Task: estimate the r2SCAN result for B20 CoGe (#198).
Answer: average Bader volume of Co 11.1 Å³ and average Bader volume of Ge 13.1 Å³

Task: estimate the r2SCAN+U result for K₆Cu₂O₅ (#12).
Answer: average Bader volume of K 20.8 Å³, average Bader volume of Cu 16.7 Å³ and average Bader volume of O 18.5 Å³

Task: estimate the r2SCAN+rVV10 result for Sr4PSe2 (Cmcm).
Answer: average Bader volume of Sr 22.2 Å³, average Bader volume of P 48.6 Å³ and average Bader volume of Se 41.3 Å³

Q: What does r2SCAN+rVV10 give for BaPdSnSb (Cmcm)?
A: The average Bader volume of Ba is 27.4 Å³, the average Bader volume of Pd is 23.7 Å³, the average Bader volume of Sn is 24.6 Å³ and the average Bader volume of Sb is 35.1 Å³.

Task: estimate the r2SCAN+rVV10 result for C₁₆H₂₀Cl₂N₄O₄ (#5).
Answer: average Bader volume of C 9.4 Å³, average Bader volume of H 4.3 Å³, average Bader volume of O 16.6 Å³, average Bader volume of N 14.1 Å³ and average Bader volume of Cl 34.2 Å³

Task: estimate the r2SCAN+rVV10 result for C₁₆H₁₄F₂O₃S (#1).
Answer: average Bader volume of C 9.9 Å³, average Bader volume of H 6.3 Å³, average Bader volume of O 15.3 Å³, average Bader volume of S 14.2 Å³ and average Bader volume of F 15.4 Å³

Q: What does r2SCAN+rVV10 give for K₃PaPu₂S₆ (#12)?
A: The average Bader volume of K is 20.9 Å³, the average Bader volume of Pa is 20.7 Å³, the average Bader volume of Pu is 21.6 Å³ and the average Bader volume of S is 32.5 Å³.

Q: What does r2SCAN give for Ca₈AgGa₂ (#12)?
A: The average Bader volume of Ca is 19.4 Å³, the average Bader volume of Ag is 68.8 Å³ and the average Bader volume of Ga is 60.0 Å³.